Calculated properties

formula & space group & case & functional & remark & result & expt. \\
\hline
NiPbBr$_6$ & R-3, No. 148 & - & revPBE0 & - & computed smallest direct gap 1.575 eV & - \\
Sr$_2$SnH$_8$ & C2/m, No. 12 & - & hybrid DFT (HSE06) & - & computed band gap 3.2 eV & - \\
Mg$_5$RhZn & P4/mmm, No. 123 & - & DFT (r2SCAN) & - & formation energy -0.2 eV per atom & - \\
HfCuPb & P63/mmc & - & DFT (r2SCAN) & - & density 13.05 g/cm³; mean distance to the nearest neighbour 2.783 Å; lattice constant a 4.567 Å; lattice constant c 6.331 Å; mean distance from the Pb site to its 3 nearest neighbours 2.636 Å & - \\
InAl5SbAs5 & P3m1 & - & PET-OMAD-S (machine-learned potential) & - & volume 25 Å³ per atom & - \\
PbZnSe2 & C2/m & - & hybrid DFT (HSE06) & - & computed band gap 0.7 eV & - \\
AgIn$_2$BiSe$_2$ & I-4m2, No. 119 & - & PET-MAD-S 1.6 (machine-learned potential) & - & formation energy -0.3 eV per atom & - \\
ZnS & P3m1, No. 156 & - & hybrid DFT (HSE06) & - & lattice constant a 3.836 Å; lattice constant c 75.18 Å; density 4.052 g/cm³; mean distance to the nearest neighbour 2.349 Å; shortest distance from Zn to another atom 2.349 Å & ZnS (phase not stated): density = 4.1 g/cm³ \\
ZrSn$_2$S$_4$Se$_2$ & Cm, No. 8 & [010] axis strained uniaxially by +0.8% & CAM-B3LYP & - & computed smallest direct gap 4.495 eV & - \\
Sc$_2$AlNbO$_7$ & Cm, No. 8 & - & DFT (r2SCAN) & - & lattice constant a 6.397 Å; lattice constant b 8.875 Å; lattice constant c 5.163 Å; density 3.708 g/cm³; mean distance to the nearest neighbour 1.859 Å & - \\
VSi2C3 & Cm & - & SevenNet-l3i5 (machine-learned potential) & - & lowest optical phonon at the zone centre (negative if imaginary) 129.7 cm⁻¹ & - \\
CsS$_3$Cl & R3m, No. 160 & - & PBEsol+D3(BJ) & doubtful: it includes the strain energy of another functional's geometry & formation energy -0.5 eV per atom & - \\
MgCuP & P4/nmm, No. 129 & - & BEEF-vdW & without LO-TO splitting & highest zone-center phonon frequency 332 cm⁻¹ & - \\
SnGe$_5$SeTe$_5$ & Cm, No. 8 & [001] axis strained uniaxially by +3% & DFT-LDA & doubtful: the cells may differ in a second way, such as a distortion that only some of them made, so their differences needn't come from the stated change & computed band gap 0.5 eV & - \\
Co$_5$PtCu & I4mm, No. 107 & under +1.5% shear between [110] and [001] & DFT (r2SCAN) & - & computed band gap 0.0 eV & - \\
Rh7Ag & Fm-3m & - & GFN1-xTB (tight binding) & - & volume 15 Å³ per atom & - \\